Simulation summary

compound  symmetry  theory  calculated Eg [eV]
Bi1 Cd1 Cl1 O2  P2_1/m  HSEsol  4.10